1. Nb2MoTe4 [P2_1/m]: r2SCAN+rVV10 ρ 7.26 g cm⁻³, cohesive energy 4.54 eV per atom, N(EF) 0.409 per eV per atom
2. shandite (Ni3Pb2S2): DFT (r2SCAN) ρ 8.73 g cm⁻³, energy above the convex hull of competing phases 4 meV/atom, cohesive energy 4.02 eV per atom, N(EF) 0.46 per eV per atom; vs measured: density 8.72 g/cm³ (shandite)
3. GaAl4N5 [P63mc]: DFT (r2SCAN) ρ 3.88 g cm⁻³, energy above the convex hull of competing phases 5 meV/atom, cohesive energy 5.55 eV per atom
4. Sb2SiS6 [Pnn2]: r2SCAN+rVV10 ρ 3.14 g cm⁻³, energy above the convex hull of competing phases 41 meV/atom, cohesive energy 3.59 eV per atom
5. Ti4Cu2O [Fd-3m]: DFT (r2SCAN) ρ 6.02 g cm⁻³, energy above the convex hull of competing phases -37 meV/atom, cohesive energy 5.17 eV per atom, N(EF) 0.57 per eV per atom
6. NiGe4 [R-3m]: DFT (r2SCAN) ρ 6.09 g cm⁻³, energy above the convex hull of competing phases 93 meV/atom, cohesive energy 4.05 eV per atom, N(EF) 0.27 per eV per atom
7. K2Cu4Co2S5 [I4/mmm]: DFT (r2SCAN) ρ 4.39 g cm⁻³, energy above the convex hull of competing phases 42 meV/atom, cohesive energy 3.79 eV per atom, N(EF) 0.41 per eV per atom
8. WMo2O7 [P6_3]: r2SCAN+rVV10 ρ 7.27 g cm⁻³, energy above the convex hull of competing phases 74 meV/atom, cohesive energy 6.19 eV per atom
9. Zn2SiO4 [Pmn2_1], NM calculation: r2SCAN+rVV10 ρ 4.29 g cm⁻³, cohesive energy 5.07 eV per atom; vs measured: Zn2SiO4 (willemite, R-3): density 4 g/cm³ (specific gravity of mineral)
10. In2S3 [P-31m]: r2SCAN+rVV10 ρ 4.33 g cm⁻³, cohesive energy 3.62 eV per atom; vs measured: In2S3 (I41/amd): cohesive energy 3.45 eV per atom (heats of formation); In2S3 (β, I41/amd): density 4.61 g/cm³
11. CuNiCoFeO4 [P2_1/m]: r2SCAN+U ρ 6.01 g cm⁻³, energy above the convex hull of competing phases 27 meV/atom
12. Ni3MoO6 [P-3m1]: r2SCAN+U ρ 5.69 g cm⁻³, energy above the convex hull of competing phases 126 meV/atom